DFT results

Compound	Symmetry	System	Functional	Remark	Structural relaxation energy of the q = +1 state from the atomic positions of the q = 0 state [eV]	Dimensionless Huang–Rhys coupling constant S for the defect relaxing in charge state +1 from its charge 0 geometry	Accepting-mode phonon energy ħΩ for charge state +1, along the +1/0 configuration coordinate [meV]	Structural relaxation energy of the q = 0 state from the atomic positions of the q = +1 state [eV]	Dimensionless Huang–Rhys coupling constant S for the defect relaxing in charge state 0 from its charge +1 geometry	Accepting-mode phonon energy ħΩ for charge state 0, along the +1/0 configuration coordinate [meV]
monoclinic hafnium dioxide	P2_1/c, no. 14	osmium substituting for hafnium (Os_Hf), net spin 3 μB at charge +1 and 2 μB at charge 0	r²SCAN	such values missed their lab check	0.75	15	41	0.77	15	41